hexagonal Ta₄Cr₃WN₈ (tantalum chromium tungsten nitride) (space group P6̄m2) | DFT-PBEsol | average volume per atom 9.7 Å^3/atom